Calculated properties

When a (110) film of AgIr₂Mg₃ (about 11 Å thick (on the ordered crystal's own axes)) is calculated with r2SCAN meta-GGA, the electron work function is 4.39 eV. When AgCu₂Sr₃Zn₃ in P-62c, No. 190 is calculated with r2SCAN+D3(BJ), the near-Fermi-level density of states (DOS, window half-width ≈ 0.4 eV) is 0.563 states/eV per atom. We ran DFT (PBEsol) on IrNi5Cu2 in Immm and found that its total magnetic moment per atom is 0.11 μ_B/atom. When the neutral In_Te defect in In₂STe in Pmn2₁, No. 31 (32-atom cell, from the pure elements) is calculated with PET-OMat-S (machine-learned potential) (remark: doubtful: it relaxed to a cell whose proportions differ from the given one's by over 8%), the ΔEf is 1.57 eV. We ran HSE06 hybrid DFT on a (100) film of Au₆HfPd₂ (about 12 Å thick (on the ordered crystal's own axes), with Cu for the outermost Au) and found that its calculated VBM–CBM gap is 0.00 eV. When a neutral Se-on-S antisite (site 1 of 6) in Cd4Hg3S6Se in R3m (42-atom cell) is calculated with PBE0 (remark: doubtful), the calculated widest band gap in the vicinity of the Fermi level is 1.299 eV. When Y3Sc3RuBi2 in P31m is calculated with r2SCAN meta-GGA, the cell parameter a is 7.971 Å and the unit cell dimension c is 4.198 Å. We ran HSE06 hybrid DFT on Hf₂O₈SnZr in P-42m, No. 111 and found that its mean atomic volume is 11.0 A^3/atom. We ran PET-OMat-S (machine-learned potential) on the Nb_Hf defect in Ge₂HfRh₃ in P6₃/mmc, No. 194 (1 in 6) and found that its ΔE_sub is 1.43 eV. We ran r2SCAN+rVV10 on the P_As defect (5-fold site) in As₄HfNi₃PdTiZr in P1, No. 1 (1 in 12) and found that its ΔE_sub is -0.47 eV. We ran WC on InSnSb2 in R-3m and found that its near-Fermi-level density of states (DOS, window half-width ≈ 0.4 eV) is 0.515 states/eV per atom. We ran HSE06+D3(BJ) on Br substituting for S (next to 3 Ti) in TiMoS2Se2 in P3m1 (1 in 8) and found that its near-Fermi-level density of states (DOS, window half-width ≈ 0.4 eV) is 0.233 states/eV per atom. We ran HSE06+D3(BJ) on a sheet of Mo₂NbSe₄Te₂ in Cm, No. 8 (2 layers) and found that its near-Fermi-level density of states (DOS, window half-width ≈ 0.2 eV) is 0.441 states/eV per atom. When the neutral Fᵢ defect in MoO₁₀TiV₂ in P4, No. 75 (28-atom cell) is calculated with DFT (PBEsol) (remark: doubtful), the total spin magnetic moment of the cell is 0.101 μ_B and the largest on-site spin moment is 0.015 μ_B. We ran DFT-LDA on the (100) facet of rutile-type IrO₂ (9.0 Å film) and found that its electron work function is 6.61 eV. We ran DFT (PBEsol) on the neutral Al_As defect (next to 1 Al and 3 Ga) in Al₂AsGa₂N₃ in P1, No. 1 (32-atom cell) and found that its near-Fermi-level density of states (DOS, window half-width ≈ 0.4 eV) is 0.111 states/eV per atom. When the (110) surface of Ag2SiAs2 in I-42d (14.4 Å film) is calculated with DFT-LDA, the VBM depth below vacuum is 5.12 eV. When AlPd₃ in Pm-3m, No. 221 is calculated with MACE-MPA-0 (machine-learned potential), the mean atomic volume is 15.0 A^3/atom. When Ge₆Mg₅O₁₈Pb in C2/c, No. 15 (far pair) is calculated with DFT-LDA, the calculated widest band gap in the vicinity of the Fermi level is 1.883 eV and the calculated E_LUMO − E_HOMO is 1.883 eV. When the neutral V_As defect (site 1 of 6) in Al₂As₆In₅P in Imm2, No. 44 (28-atom cell, from the pure elements) is calculated with r2SCAN meta-GGA, the ΔEf is 4.08 eV. When the Cl_Se defect (site 1 of 2) in Mo₂SSe₂Te in P3m1, No. 156 (25% Cl) is calculated with r2SCAN+rVV10, the total spin magnetic moment of the cell is 1 μ_B and the largest on-site spin moment is 0.863 μ_B. We ran HSEsol on the (010) surface of Mg6InGa5 in C2/m (12.9 Å film) (remark: doubtful: it includes the strain energy of another functional's geometry) and found that its surface energy σ is 0.80 J/m². We ran BLYP on the Y_K defect in Cu₄KS₃ in P4/mmm, No. 123 (1 in 4) (remark: doubtful: it includes the strain energy of another functional's geometry) and found that its ΔE_sub is -0.76 eV. We ran DFT (PBEsol) on the Lu_La defect in Al₂Ga₂La in I4/mmm, No. 139 (1 in 9) and found that its ΔE_sub is 1.17 eV. We ran rev-vdW-DF2 on the neutral Nb_Ti defect (site 3 of 3) in NbO₈Ti₃ in Pmm2, No. 25 (24-atom cell, from the pure elements) (remark: doubtful: it includes the strain energy of another functional's geometry) and found that its ΔEf is 2.43 eV. We ran PBE0@PBE on HgK₄P₂ in R-3m, No. 166 and found that its calculated VBM–CBM gap is 2.26 eV. When AuRbS₂Se in C2/c, No. 15 is calculated with r2SCAN meta-GGA, the minimum interatomic distance is 2.251 Å. When a neutral Ti vacancy (13-fold site) in Ti4FeZn in P4/mmm (24-atom cell) is calculated with HSE06 hybrid DFT, the near-Fermi-level density of states (DOS, window half-width ≈ 0.4 eV) is 0.607 states/eV per atom. We ran GW (G0W0@PBEsol) on the (11-20) facet of BaKSb in P6₃/mmc, No. 194 (8.9 Å film) and found that its calculated minimum direct band gap is 0.877 eV. When Al₂As₃Ga₂P in Pmm2, No. 25 is calculated with DFT (PBEsol), the mean atomic volume is 22.1 A^3/atom. When AuCu₂Mg in F222, No. 22 is calculated with r2SCAN meta-GGA, the cell parameter a is 5.455 Å, the b-axis lattice constant is 5.462 Å, the unit cell dimension c is 7.724 Å, the mass density is 10.05 g/cm³, the mean distance to the closest neighbouring atom is 2.727 Å and the Mg–neighbour distance averaged over the 12 closest atoms is 2.730 Å. When the (100) surface of VW3N4 in Imm2 (7.1 Å film) is calculated with r2SCAN+SOC, the near-Fermi-level density of states (DOS, window half-width ≈ 0.2 eV) is 0.434 states/eV per atom.